- monoclinic LaGdO3 (P21/c): r2SCAN meta-GGA highest magnetic moment on any atom 6.84 μ_B, saturation magnetic polarisation Js 0.00 T, E(lowest non-FM order) − E(FM) -2 meV per magnetic atom
- K2CrReO6 (P63mc): r²SCAN+U highest magnetic moment on any atom 2.30 μ_B, saturation magnetic polarisation Js 0.00 T, E(lowest non-FM order) − E(FM) -28.6 meV per magnetic atom
- tetragonal K2NbCl6 (P4/mnc): r²SCAN+rVV10 (remark: the magnetic order is undecided) highest magnetic moment on any atom 0.63 μ_B, saturation magnetic polarisation Js 0.05 T, E(lowest non-FM order) − E(FM) 0.0 meV per magnetic atom
- orthorhombic EuYBrF4 (Pmma): r2SCAN meta-GGA (remark: the magnetic order is undecided) highest magnetic moment on any atom 6.75 μ_B, saturation magnetic polarisation Js 0.62 T, E(lowest non-FM order) − E(FM) 0.0 meV per magnetic atom
- tetragonal Gd2RhPd3Sn2 (P-4m2): DFT (PBE) highest magnetic moment on any atom 6.95 μ_B, saturation magnetic polarisation Js 0.00 T, modulus of the electron spin polarization P(EF) 0.0 %, E(lowest non-FM order) − E(FM) -3 meV per magnetic atom
- K3CuF6 (P21/c): r2SCAN meta-GGA (remark: the magnetic order is undecided) highest magnetic moment on any atom 1.22 μ_B, saturation magnetic polarisation Js 0.00 T, E(lowest non-FM order) − E(FM) 0.0 meV per magnetic atom
- tetragonal LiMn2CuAs2 (P-4m2): r2SCAN meta-GGA highest magnetic moment on any atom 3.98 μ_B, saturation magnetic polarisation Js 0.00 T, E(lowest non-FM order) − E(FM) -403 meV per magnetic atom
- monoclinic NaMn2HO2 (Cc): r2SCAN meta-GGA highest magnetic moment on any atom 3.65 μ_B, saturation magnetic polarisation Js 0.00 T, E(lowest non-FM order) − E(FM) -243 meV per magnetic atom
- Fe3NiP4 (Pmc21): r2SCAN meta-GGA highest magnetic moment on any atom 1.03 μ_B, saturation magnetic polarisation Js 0.00 T, modulus of the electron spin polarization P(EF) 0.0 %
- Y2CI (P-3m1): r²SCAN+rVV10 highest magnetic moment on any atom 0.02 μ_B, saturation magnetic polarisation Js 0.02 T, modulus of the electron spin polarization P(EF) 7 %
- rhombohedral ordered MnSe0.5S0.5 (R-3m): HSE06 hybrid DFT highest magnetic moment on any atom 4.44 μ_B, saturation magnetic polarisation Js 0.00 T, E(lowest non-FM order) − E(FM) -67 meV per magnetic atom
- Cr4SiS8 (F-43m): r2SCAN meta-GGA highest magnetic moment on any atom 2.72 μ_B, saturation magnetic polarisation Js 0.00 T, E(lowest non-FM order) − E(FM) -14 meV per magnetic atom
- perovskite GdCoO3: r2SCAN meta-GGA highest magnetic moment on any atom 6.85 μ_B, saturation magnetic polarisation Js 1.55 T, E(lowest non-FM order) − E(FM) 1 meV per magnetic atom
- monoclinic KZrTi2O6 (P21): r²SCAN+U (remark: the magnetic order is undecided) highest magnetic moment on any atom 0.62 μ_B, saturation magnetic polarisation Js 0.00 T, E(lowest non-FM order) − E(FM) 0.0 meV per magnetic atom
- rhombohedral Co3(BO3)2 (R3c): r²SCAN+U highest magnetic moment on any atom 2.52 μ_B, saturation magnetic polarisation Js 0.00 T, E(lowest non-FM order) − E(FM) -16 meV per magnetic atom
- hexagonal YMn3CoB (P6/mmm): r2SCAN meta-GGA highest magnetic moment on any atom 2.93 μ_B, saturation magnetic polarisation Js 1.37 T, modulus of the electron spin polarization P(EF) 57 %, E(lowest non-FM order) − E(FM) 65 meV per magnetic atom
- orthorhombic TlTi2F7 (Cmmm): r2SCAN meta-GGA highest magnetic moment on any atom 0.72 μ_B, saturation magnetic polarisation Js 0.00 T, E(lowest non-FM order) − E(FM) -20 meV per magnetic atom
- AcMnSi (P63/mmc): r2SCAN meta-GGA highest magnetic moment on any atom 3.85 μ_B, saturation magnetic polarisation Js 0.00 T, modulus of the electron spin polarization P(EF) 0.0 %, E(lowest non-FM order) − E(FM) -71 meV per magnetic atom
- V4Al (R-3m): r2SCAN meta-GGA highest magnetic moment on any atom 1.87 μ_B, saturation magnetic polarisation Js 0.00 T, modulus of the electron spin polarization P(EF) 0.0 %
- orthorhombic EuHfO2(PO4) (Fmm2): r2SCAN meta-GGA (remark: the magnetic order is undecided) highest magnetic moment on any atom 5.93 μ_B, saturation magnetic polarisation Js 0.65 T, E(lowest non-FM order) − E(FM) 0.0 meV per magnetic atom
- tetragonal K2MgNiF6 (P4/mmm): r²SCAN+rVV10 highest magnetic moment on any atom 1.68 μ_B, saturation magnetic polarisation Js 0.00 T, E(lowest non-FM order) − E(FM) -100 meV per magnetic atom
- monoclinic CrV3O8 (Cm): r²SCAN+U highest magnetic moment on any atom 2.33 μ_B, saturation magnetic polarisation Js 0.49 T, modulus of the electron spin polarization P(EF) 100 %, E(lowest non-FM order) − E(FM) 6 meV per magnetic atom
- Ti2OTe2 (I4/mmm): r2SCAN meta-GGA highest magnetic moment on any atom 0.49 μ_B, saturation magnetic polarisation Js 0.00 T, E(lowest non-FM order) − E(FM) -24 meV per magnetic atom
- tetragonal Na2BaVSe4 (P-421c): r2SCAN meta-GGA highest magnetic moment on any atom 1.00 μ_B, saturation magnetic polarisation Js 0.05 T, modulus of the electron spin polarization P(EF) 100 %, E(lowest non-FM order) − E(FM) 0.0 meV per magnetic atom
- monoclinic Rb2Mn4S5 (C2/m): DFT (PBE) highest magnetic moment on any atom 3.50 μ_B, saturation magnetic polarisation Js 0.00 T
- hexagonal Gd6BSb2 (P-62m): DFT (PBE) highest magnetic moment on any atom 7.35 μ_B, saturation magnetic polarisation Js 2.27 T, modulus of the electron spin polarization P(EF) 46 %, E(lowest non-FM order) − E(FM) 37 meV per magnetic atom
- hexagonal MnCN2 (P63/mmc): r2SCAN meta-GGA highest magnetic moment on any atom 4.18 μ_B, saturation magnetic polarisation Js 0.00 T, E(lowest non-FM order) − E(FM) -87 meV per magnetic atom
- LiMn2F6 (P42nm): r2SCAN meta-GGA highest magnetic moment on any atom 3.97 μ_B, saturation magnetic polarisation Js 0.00 T, E(lowest non-FM order) − E(FM) -12.6 meV per magnetic atom
- triclinic Ca3Al2Ir2O12 (P1): r²SCAN+rVV10 highest magnetic moment on any atom 1.00 μ_B, saturation magnetic polarisation Js 0.00 T, E(lowest non-FM order) − E(FM) -110 meV per magnetic atom
- monoclinic BaCo4O8 (C2/m): r2SCAN meta-GGA highest magnetic moment on any atom 0.40 μ_B, saturation magnetic polarisation Js 0.00 T, E(lowest non-FM order) − E(FM) -2 meV per magnetic atom
- Mn2VO3(PO4) (Cm): r²SCAN+U highest magnetic moment on any atom 4.13 μ_B, saturation magnetic polarisation Js 0.88 T, E(lowest non-FM order) − E(FM) 2 meV per magnetic atom
- tetragonal MnF4 (I4/mmm): r2SCAN meta-GGA highest magnetic moment on any atom 2.26 μ_B, saturation magnetic polarisation Js 0.00 T, E(lowest non-FM order) − E(FM) -18.7 meV per magnetic atom